DFT results

AgMnTaS₄ in Imma was studied in HSE06 hybrid DFT, where its computed band-gap energy equals 0.00 eV. Within r2SCAN+rVV10, RaAcAgTe3 in Cmcm is found to have a Bader partial charge averaged over Ag sites of 0.01 e, a Bader partial charge averaged over Ra sites of 1.47 e, a Bader partial charge averaged over Ac sites of 1.90 e and a Bader partial charge averaged over Te sites of -1.13 e.